When a defect pair of a H interstitial defect and S replacing C (H$_{\mathrm{i}}$–S$_{\mathrm{C}}$) in 4H-SiC (P6$_{3}$mc) (on the quasi-cubic site of C, net spin 0 μB at charge +3 and 1 μB at charge +2) is calculated with DD-r2SCAN (remark: a lower electronic state was found; it has rearranged away from the named sites; one charge is never the lowest (negative U); the pair isn't bound at some charges; one vibration describes it poorly; such barriers missed their lab check, and real ones can be far lower), the classical capture barrier from the configuration-coordinate curves (hole capture at charge +2) is 0.21 eV.
We ran HSE06 on Hg replacing Ti (HgTi) in rutile (TiO$_{2}$) (charge -1, spin 1/2, about Ci symmetry, nucleus: O with 2 Ti at 1.89 to 1.90 Å and 1 Hg at 2.11 Å, 2.11 Å from the atom with the most spin, mean of 2 alike) (remark: this charge is never the stable one) and found that its isotropic ¹⁷O hyperfine coupling a is -43.3 MHz, its axial ¹⁷O hyperfine coupling b (A∥ = a + 2b) is -13.8 MHz, its quadrupole coupling eQVzz/h of ¹⁷O is -4.65 MHz, its field-gradient asymmetry η is 0.42, its net spin on the atom (in its Voronoi cell) is 0.085 electrons and its net s spin on the atom (in its PAW sphere) is 0.006 electrons.
When CF$_{3}$C(O)CO* → CC(CF$_{3}$)O* + O* on Ir(100) is calculated with harmonic transition-state theory on RPBE//rev-vdW-DF2, the log10 of the forward rate constant in s⁻¹ (200 °C) is 1.7, the log10 of the forward rate constant in s⁻¹ (300 °C) is 3.6, the log10 of the forward rate constant in s⁻¹ (400 °C) is 5.0 and the log10 of the backward rate constant in s⁻¹ (300 °C, per site at unit coverages) is 3.8.
We ran HSE06 on r2SCAN+rVV10 geometries on polar orthorhombic (Pca21) ZrO$_{2}$ with Ga on 6.25% of the cation sites and compensating vacancies on 1.56% of the O sites (clamped to the polar phase's (111) plane at +3% biaxial strain, in its own lowest orientation, one quasi-random Zr30Ga2O63 cell) (remark: not checked against measurements; the polar phase is strongly distorted; the best-oriented polar phase is strongly distorted) and found that its energy relative to the polar Pca21 film is 0.0 meV per formula unit.
We ran LAK on r2SCAN geometries on an O atom (bonded to 1 Ga and 3 Zn; 2.92 Å from the defect) at interstitial H (charge -1; as H on metal; nearest metals Zn at 1.6 Å, Ga at 2.2 Å, Ga at 2.6 Å, Ga at 3.0 Å and Zn at 3.1 Å) in amorphous In-Ga-Zn-O (In:Ga:Zn = 1:1:4) (remark: such values missed their lab check; a learned potential made the glass; usually not the lowest form at this charge; includes a lasting rearrangement of the glass) and found that its quadrupole coupling C_Q of ¹⁷O is 2.25 MHz.
We ran RPBE on diffusion of Si within the plane of the Σ3 (111)/[1$\bar{1}$0] symmetric tilt GB of FCC Rh (remark: the same calculation in r2SCAN missed its lab check) and found that its migration barrier of the pair of substitutional Si and a vacancy on Rh sites (along [1-10]) is 0.97 eV and its migration barrier of the pair of substitutional Si and a vacancy on Rh sites (along [11-2]) is 0.97 eV.
We ran HISS on a defect pair of a H interstitial defect and a Ge vacancy defect (H$_{\mathrm{i}}$–Vac$_{\mathrm{Ge}}$) in zinc-blende Si$_{0.5}$Ge$_{0.5}$ (F$\bar{4}$3m) (an ordered alloy, net spin 0 μB at charge -1 and 1 μB at charge -2) (remark: the same atoms are lower as another defect; the spin is unsure; a lower electronic state was found; such values missed their lab check) and found that its relaxation energy (charge -1, from the geometry of charge -2) is 0.22 eV, its Huang Rhys factor (charge -1, from the geometry of charge -2) is 18, its effective phonon energy (charge -1, along the -1/-2 configuration coordinate) is 13 meV, its relaxation energy (charge -2, from the geometry of charge -1) is 0.23 eV, its Huang Rhys factor (charge -2, from the geometry of charge -1) is 20 and its effective phonon energy (charge -2, along the -1/-2 configuration coordinate) is 11 meV.
We ran HSE06 ΔSCF on r2SCAN geometries on a Zn atom (with a share of the trapped electrons; neighbours O at 1.91, 1.99 and 2.16 Å; nearest metal Ga at 2.34 Å; 2.56 Å from the defect) at interstitial H (charge -1; as a hydroxyl; nearest metals Zn at 2.5 Å, Ga at 2.5 Å, Zn at 2.6 Å, Ga at 2.8 Å and Ga at 3.0 Å) in amorphous Ga-Zn oxide (Ga:Zn = 5:1) (remark: not checked against measurements; a learned potential made the glass; metals trap two of the electrons; without the cell's charged background, about 0.2 eV higher per unit of positive charge) and found that its core-level Zn 2p binding-energy shift (relative to its element's mean in the defect-free film) is -0.78 eV.
We ran HSE06 on interstitial O atom in the vicinity of the a-HfO$_{2}$/a-InGaZnO$_{4}$ interface (1.6 Å into the amorphous InGaZnO4 from interface 1, bonded to 1 In + 1 O + 1 Zn at charge 0, bonded to 1 Hf + 1 In + 1 Zn at charge -2) (remark: one site in one model; shallow levels aren't counted; includes a wider rearrangement of the stack) and found that its stable charge with the Fermi level at the VBM of amorphous InGaZnO4 is 0.00 e and its stable charge with the Fermi level at the CBM of amorphous InGaZnO4 is -2 e.
When a Ga atom (bonded to 5 O; 3.76 Å from the defect) at an O vacancy holding one H (charge -1; as H on metal; the missing O was bonded to 2 In and 1 Ga; nearest metals In at 1.9 Å, In at 1.9 Å, Ga at 1.9 Å, In at 3.3 Å and Ga at 3.5 Å) in amorphous In-Ga oxide (In:Ga = 1:2) is calculated with LAK on r2SCAN geometries (remark: such values missed their lab check; a learned potential made the glass; metals trap two of the electrons, and in HSE06 such forms are almost never as stable as charge +1), the quadrupole coupling C_Q of ⁷¹Ga is 21.7 MHz.
We ran r2SCAN+rVV10//rev-vdW-DF2 on Co(acac)2 adsorbed on Co/Si-terminated CoSi(100) precovered with 10.2 H per nm² (1.56 nm² cell, acac: acetylacetonate) (remark: the same calculation in rev-vdW-DF2 missed its lab check on clean surfaces; the slab's lower magnetic state isn't used; may be bound too weakly, as this method favours another spin) and found that its adsorption energy (negative if bound) is -1.48 eV and its change in adsorption energy from the clean surface (positive if weaker) is 1.33 eV.
When a bilayer of GaSe-type In2SSe (S-In-In-Se from the bottom) sliding from AbbA BccB to AbbA CaaC stacking (sites lettered from the bottom, anions in capitals) is calculated with optB86b-vdW (remark: not checked against measurements), the lattice constant (fixed at the lone layer's) is 3.945 Å, the change in the electrostatic potential step (vacuum above minus below) is -5.9 mV and the switchable 2D polarization (half the magnitude of the change in the vertical dipole per area) is 0.026 pC/m.
We ran DD-PBE0 on HSE06 geometries on La on Hf's site next to W on Hf's site in monoclinic HfO2 (P21/c) (charge -2, spin 3/2, about C1 symmetry, nucleus: W with 6 O at 2.03 to 2.20 Å, part of the defect and with the most spin) (remark: transition-metal guests' couplings missed their lab check; much of the isotropic part may be the PAW potential's error; the PAW potential made test molecules' isotropic parts too large; the orbital term is left out, and may be large; the isotropic part lacks core polarization) and found that its isotropic ¹⁸³W hyperfine coupling a is -185 MHz.
When Al$_{2}$O$_{3}$/GaN(0001) with O_N near the interface (0.9 Å into the GaN from interface 1, the Ga face, (0001), of GaN against Al2O3) is calculated with r²SCAN (remark: one site in one model; a metastable level in HSE06; the same calculation in HSE06 missed its lab check), the transition level above valence band of GaN (0/-1) is 2.19 eV.
We ran r2SCAN+rVV10 on the etch step CH3Cl(g) → CH3 (on 1 O) + Cl (on 2 Zr) (CH3Cl breaking its C-Cl bond) on pristine monoclinic ZrO$_{2}$(001) (1.07 nm² cell) (remark: the surface is metastable, as it has a lower form) and found that its Bader charge of the reacting Zr atom at the transition state is 2.63 e, its Bader charge of the reacting O atom at the transition state is -1.21 e, its Bader charge of the reacting C atom at the transition state is 0.09 e and its Bader charge of the reacting Cl atom at the transition state is -0.55 e.
When the reaction Hf(CH3O)(MeCp)2(CH3)* → Hf(MeCp)2(CH3)* + CH3O* on Hf/N-terminated HfN(100) is calculated with RPBE//rev-vdW-DF2, the energy of the transition state relative to the gas-phase reactant is 1.39 eV.